{"formula": "clean Ru(0001) surface", "case": "RuO4 adsorbed on a full inhibitor layer of pyridine (bound by pyridine → pyridine*; 2.5 per nm²), less one molecule per cell,, 1.57 nm² periodic slab model", "xc": "transition-state theory on rev-vdW-DF2//r²SCAN+rVV10", "remark": "not checked against measurements; with estimated vibrations", "Arrhenius activation energy of molecular desorption (250 °C) [eV]": 4.07, "log10 of the rate constant of molecular desorption in s⁻¹ (150 °C)": -30.7, "log10 of the rate constant of molecular desorption in s⁻¹ (250 °C)": -21.4, "log10 of the rate constant of molecular desorption in s⁻¹ (350 °C)": -15.2}
{"formula": "amorphous SiO2 with 4.1 OH per nm²", "case": "(cyclopentadienyl)tris(dimethylamido)hafnium adsorbed on a full inhibitor layer of benzotriazole (bound by benzotriazole + OH* → C6H4N3* + H2O; 2.1 per nm²), less one molecule per cell,, 1.45 nm² cell", "xc": "transition-state theory on rev-vdW-DF2//r²SCAN+rVV10", "remark": "not checked against measurements; one patch of a glass that a learned potential made; the reference layer relaxed to a lower form; the slab has a lower form; with estimated vibrations", "Arrhenius activation energy of molecular desorption (250 °C) [eV]": 0.76, "log10 of the rate constant of molecular desorption in s⁻¹ (150 °C)": 10.1, "log10 of the rate constant of molecular desorption in s⁻¹ (250 °C)": 11.8, "log10 of the rate constant of molecular desorption in s⁻¹ (350 °C)": 13.0}
{"formula": "a-Al2O3 with an OH site density of 7.2 sites/nm²", "case": "tetrakis(dimethylamido)hafnium adsorbed on a full inhibitor layer of (dimethylamino)trimethylsilane (bound by SiMe3(NMe2) + H* → SiC3H9* + C2H7N; 2.7 per nm²), less one molecule per cell,, 1.11 nm² periodic slab model", "xc": "transition-state theory on rev-vdW-DF2//r²SCAN+rVV10", "remark": "not checked against measurements; one patch of a glass that a learned potential made; the slab has a lower form; with estimated vibrations", "Arrhenius activation energy of molecular desorption (250 °C) [eV]": 0.80, "log10 of the rate constant of molecular desorption in s⁻¹ (150 °C)": 9.6, "log10 of the rate constant of molecular desorption in s⁻¹ (250 °C)": 11.4, "log10 of the rate constant of molecular desorption in s⁻¹ (350 °C)": 12.6}
{"formula": "bare W(110)", "case": "bis(cyclopentadienyl)dimethylhafnium adsorbed on a full inhibitor layer of ethanol (bound by EtOH → C2H5O* + ½ H2; 6.7 per nm²), 1.48 nm² cell", "xc": "transition-state theory on optB88-vdW//r²SCAN+rVV10", "remark": "not checked against measurements; with estimated vibrations", "Arrhenius activation energy of molecular desorption (250 °C) [eV]": 0.66, "log10 of the rate constant of molecular desorption in s⁻¹ (150 °C)": 9.9, "log10 of the rate constant of molecular desorption in s⁻¹ (250 °C)": 11.4, "log10 of the rate constant of molecular desorption in s⁻¹ (350 °C)": 12.4}
{"formula": "a-HfO2 with an OH site density of 6.7 sites/nm²", "case": "bis(dimethylamino)dimethylsilane adsorbed, 1.19 nm² periodic slab model", "xc": "transition-state theory on ωB97M-V//r²SCAN+rVV10", "remark": "not checked against measurements; one patch of a glass that a learned potential made", "Arrhenius activation energy of molecular desorption (250 °C) [eV]": 1.25, "log10 of the rate constant of molecular desorption in s⁻¹ (150 °C)": 5.0, "log10 of the rate constant of molecular desorption in s⁻¹ (250 °C)": 7.8, "log10 of the rate constant of molecular desorption in s⁻¹ (350 °C)": 9.7, "log10 of the rate constant of molecular desorption in s⁻¹ (450 °C)": 11.1}
{"formula": "OH- and NH-terminated β-Si3N4(0001) (6.0 OH/nm², 6.0 NH/nm²)", "case": "aniline adsorbed, 1.50 nm² periodic slab model", "xc": "transition-state theory on HSE06-D3(BJ)//r²SCAN+rVV10", "remark": "not checked against measurements; the slab has a lower form", "Arrhenius activation energy of molecular desorption (250 °C) [eV]": 0.72, "log10 of the rate constant of molecular desorption in s⁻¹ (150 °C)": 8.5, "log10 of the rate constant of molecular desorption in s⁻¹ (250 °C)": 10.2, "log10 of the rate constant of molecular desorption in s⁻¹ (350 °C)": 11.3, "log10 of the rate constant of molecular desorption in s⁻¹ (450 °C)": 12.0}